Simulation summary

Q: What does DFT-r2SCAN give for Ni diffusion along the Σ9 (114)[1-10] symmetric tilt grain boundary in bcc W (remark: this method missed its lab check; may depend on the cell's width)?
A: The barrier to nickel migration by an interstitial or interstitialcy mechanism along [22-1] is 4.43 eV.

Q: What does DFT-PBEsol give for Ni diffusion along the Σ9 (221)[1-10] symmetric tilt grain boundary in fcc Ag (remark: the same calculation in r2SCAN missed its lab check)?
A: The barrier to nickel migration by an interstitial or interstitialcy mechanism along [1-10] is 0.59 eV and the barrier to nickel migration by an interstitial or interstitialcy mechanism along [11-4] is 1.03 eV.